Calculated properties

DFT (PBEsol) predicts that the W$_{In}$ defect in thortveitite-type indium pyrosilicate (1 in 6) has a net magnetic moment of the simulation cell (spin only) of 2.926 μB. optB88-vdW gives P substituting for Se (site 1 of 2) in YCu2BiO2Se2 in P4mm (1 in 8) (remark: doubtful) a net magnetic moment of the simulation cell (spin only) of 0.332 μB and a largest single-site spin moment (m$_{max}$) of 0.047 μB. WC gives the Hf$_{Sr}$ defect (9-fold site) in Ruddlesden–Popper Sr$_{3}$Ti$_{2}$O$_{7}$ in I4/mmm, tetragonal (16.7% Hf) a net magnetic moment of the simulation cell (spin only) of 0.002 μB and a largest single-site spin moment (m$_{max}$) of 0.001 μB. DFT (PBEsol) predicts that the Cr$_{Rh}$ defect in monoclinic Rb$_{2}$K$_{2}$RhO$_{4}$ in C2/m, monoclinic (1 in 4) (remark: doubtful: the moment doesn't fit the electron count, so bands are partly filled on this k-mesh) has a net magnetic moment of the simulation cell (spin only) of 8.699 μB and a largest single-site spin moment (m$_{max}$) of 1.311 μB.